Task: estimate the GGA-PBEsol result for monoclinic ordered Ta<sub>0.5</sub>Nb<sub>1.5</sub>O<sub>5</sub> [Cm] (remark: doubtful: the cell and its end members may not have kept one structure).
Answer: energy relative to the composition-weighted average of Ta<sub>2</sub>O<sub>5</sub> and Nb<sub>2</sub>O<sub>5</sub> in their Cmmm forms -0.329 meV/atom